Calculated properties

Within DFT-HSE06, the (100) facet of HPN2 in No. 19 (7.0 Å slab) is found to have a calculated minimum direct band gap of 3.079 eV.
A neutral O interstitial in Zn3S2Te in R3m (24-atom cell, from the pure elements) was studied in DFT-HSE06 (remark: doubtful: it includes the strain energy of another functional's geometry), where its defect formation enthalpy ΔHf equals -0.11 eV.
The (010) surface of Cs2CaClI3 in Immm (15.1 Å film) was studied in DFT-HSE06, where its calculated band gap equals 4.66 eV.
Cd on the Al site (Cd_{Al}) (next to 2 Al, 3 Mg and 6 Zr) in AlZrMg in No. 189 (1/9 substitution) was studied in DFT (LDA), where its near-Fermi-level density of states (DOS, window half-width ≈ 0.4 eV) equals 0.614 states/eV per atom.
The (100) surface of Y3Ge2 in P4/mbm (3.8 Å film) was studied in SevenNet-l3i5 (machine-learned potential), where its surface energy equals 1.19 J/m².
A neutral Al-site vacancy (V_{Al}) in AlIn7 in No. 225 (32-atom supercell, Al-rich conditions) was studied in DFT-r2SCAN (remark: doubtful), where its defect formation enthalpy ΔHf equals -0.65 eV.
Within DFT-HSE06, the (101) facet of Ir4Sc5Mg in No. 123 (12.3 Å slab) (remark: doubtful: it includes the strain energy of another functional's geometry) is found to have a surface energy of 2.11 J/m².
SnRu4La4GeSi2 in No. 107 was studied in MACE-MPA-0 (machine-learned potential), where its heat of formation equals -0.69 eV/atom.
Within mTASK, Bi substituting for Se in USiSe in I4/mmm (25% Bi) is found to have a near-Fermi-level density of states (DOS, window half-width ≈ 0.4 eV) of 0.952 states/eV per atom, a spin polarisation near the Fermi level of 72.99 %, a net μ_spin per cell of 7.575 μ_B and a largest on-site spin moment of 2.168 μ_B.
Within rMS-RPBEl, a neutral Sn interstitial in Zr3SnTe8 in P63mc (24-atom cell) is found to have a near-Fermi-level density of states (DOS, window half-width ≈ 0.4 eV) of 0.321 states/eV per atom.
Zn on the In site (Zn_{In}) in GaInCuAgSe4 in No. 82 (1/4 substitution) was studied in r2SCAN+D3(BJ), where its calculated largest gap near EF equals 0.534 eV and its calculated E_LUMO − E_HOMO equals 0.000 eV.
The (001) facet of dilithium peroxide in No. 62 (6.2 Å slab) was studied in r2SCAN+rVV10, where its surface energy equals 1.16 J/m².
Within PBEsol+DMFT, the (100) facet of VMnYSi2 in No. 119 (7.6 Å slab) is found to have a largest screened d-shell local moment in the paramagnetic phase of 1.844 μ_B, a max. d-shell μ_inst of 2.614 μ_B and an effective mass enhancement of 2.333.
Al2Fe3B2 in No. 65 was studied in optB88-vdW, where its near-Fermi-level density of states (DOS, window half-width ≈ 0.2 eV) equals 0.582 states/eV per atom, its spin polarisation near the Fermi level equals 15.38 % and its largest on-site spin moment equals 1.004 μ_B.
A neutral Pd-on-Pt antisite (site 3 of 5) in WPt14Pd in P4/mmm (32-atom cell, from the pure elements) was studied in BEEF-vdW, where its defect formation enthalpy ΔHf equals -0.02 eV.
The (100) facet of AgCsCl2 in No. 129 (5.0 Å slab) was studied in DFT-PBEsol, where its calculated band gap equals 2.85 eV. As measured, AgCsCl2 (Cmcm) has an optical gap of 4.38 eV (powder, indirect, microcrystals grown with NaCl additive (Na/Ag = 0.5), Tauc plot).